DFT results

formula & space group & system & method & remark & maximum zone-center phonon frequency (no LO-TO splitting) [cm⁻¹] \\
\hline
trigonal Ga4TeSeS2 & P3m1 & (0001) plane strained biaxially by -2% & PBE+D3(BJ) & without LO-TO splitting & 342 \\